First-principles data

- MoNb4Ge3 (I4/mcm): SevenNet-0 (machine-learned potential) C44 33.41 GPa, νH 0.386, polycrystalline P-wave velocity 5.241 km/s, shear sound speed (polycrystalline) 2.257 km/s, elastic-constant Debye temperature TD 297.2 K
- gallium fluoride (R-3m): PET-MAD-S 1.6 (machine-learned potential) C44 98.08 GPa, νH 0.289, polycrystalline P-wave velocity 7.294 km/s, shear sound speed (polycrystalline) 3.971 km/s, elastic-constant Debye temperature TD 557.1 K
- Fe6PtPdNi2 (P4mm): MACE-MPA-0 (machine-learned potential) C44 103.0 GPa, νH 0.341
- BiZr2O2 (I4/mmm): SevenNet-l3i5 (machine-learned potential) C44 38.25 GPa, νH 0.283, polycrystalline P-wave velocity 3.893 km/s, shear sound speed (polycrystalline) 2.143 km/s, elastic-constant Debye temperature TD 276.0 K
- CuScSe2 (P3m1): hybrid DFT (HSE06) C44 22.84 GPa, νH 0.315, polycrystalline P-wave velocity 4.581 km/s, shear sound speed (polycrystalline) 2.382 km/s, elastic-constant Debye temperature TD 286.6 K
- SnLiCsCl6 (P312): MACE-MPA-0+D3(BJ) (machine-learned potential) C44 6.91 GPa, νH 0.306, polycrystalline P-wave velocity 2.904 km/s, shear sound speed (polycrystalline) 1.535 km/s, elastic-constant Debye temperature TD 161.1 K
- La3Te2S (P-3m1): SevenNet-0 (machine-learned potential) C44 33.14 GPa, νH 0.364, polycrystalline P-wave velocity 3.622 km/s, shear sound speed (polycrystalline) 1.676 km/s, elastic-constant Debye temperature TD 179.0 K
- Rb2LiMnH6 (P-3m1): DFT (r2SCAN) C44 5.82 GPa, highest spin magnetic moment among all atomic sites 1.702 μ_B, νH 0.243, polycrystalline P-wave velocity 3.504 km/s, shear sound speed (polycrystalline) 2.042 km/s, elastic-constant Debye temperature TD 275.3 K
- Al3Ga3B2P8 (R3m): PET-OMat-S (machine-learned potential) C44 47.50 GPa, νH 0.252, Vickers hardness (empirical model) 8.040 GPa
- CaPd2Zn2 (I4/mmm): PET-OMat-S (machine-learned potential) C44 23.19 GPa, νH 0.361, polycrystalline P-wave velocity 3.945 km/s, shear sound speed (polycrystalline) 1.841 km/s, elastic-constant Debye temperature TD 230.5 K
- α-silver gallium oxide (R-3m): DFT (PBEsol) C44 16.52 GPa, νH 0.356
- IrMnLiO6 (P312): PET-OMat-S (machine-learned potential) C44 16.97 GPa, νH 0.270, polycrystalline P-wave velocity 4.138 km/s, shear sound speed (polycrystalline) 2.323 km/s, elastic-constant Debye temperature TD 343.9 K